Simulation summary

- α-cristobalite SiO$_{2}$(101) surface with 4.9 single silanol groups per nm², band of the C-C stretch of CH bonded to two C and Hf (mixed with the bend of CH bonded to two C and Hf; 2 modes per cell) at the reacting site after the step O-H* + HfCp(NMe2)3 → O-Hf(C5H5)(NMe2)2* + HNMe2, 1.6 nm² surface cell: PBEsol (remark: not checked against measurements; the product may have lower forms; rough, from few k-points) infrared intensity (per cell, summed over both in-plane directions) 1.9 km/mol